{"compound": "MgGaAlSe2TeS", "space_group": "P1", "method": "revM06", "atomic volume [Å³ per atom]": 26.2}
{"compound": "Cd₃Zn₄SSe₆", "space_group": "#8", "system": "Ga_Zn defect (site 3 of 4), 1/12 substitution", "method": "hybrid DFT (HSE06)", "theoretical widest band gap in the vicinity of the Fermi level [eV]": 1.613, "theoretical highest occupied to lowest unoccupied eigenvalue gap [eV]": 0.000}
{"compound": "ordered BaTe₀.₂₅Se₀.₇₅", "space_group": "#229", "method": "DFT (r2SCAN)", "hole conductivity effective mass (directional harmonic mean) [m₀]": 0.345}
{"compound": "Pd₂Ag₇ (10-10) surface", "space_group": "#162", "system": "17.0 Å thick film", "method": "DFT (r2SCAN)", "surface formation energy [J/m²]": 1.24}